DFT results

## tetragonal AlCo2La2Si (P4mm)
GGA-PBEsol results
near-Fermi-level density of states (DOS, window half-width ≈ 0.2 eV): 0.651 states/eV per atom
Voigt–Reuss–Hill shear modulus: 34.67 GPa
aggregate Young's modulus Y (VRH): 87.93 GPa
C11: 139.2 GPa
C12: 52.89 GPa
C13: 36.97 GPa

## rhombohedral PtCo3Si4 (R3), keeping the Co3NiSi4 lattice
MS2 results
near-Fermi-level density of states (DOS, window half-width ≈ 0.2 eV): 0.404 states/eV per atom

## cubic Zn2AgSc (Fm-3m)
GGA-PBEsol results
near-Fermi-level density of states (DOS, window half-width ≈ 0.2 eV): 0.362 states/eV per atom
Fermi-surface average of vF: 5.973 10⁵ m/s

## orthorhombic W2Ta2CN3 (Pmm2)
vdW-DF-cx results
near-Fermi-level density of states (DOS, window half-width ≈ 0.2 eV): 0.314 states/eV per atom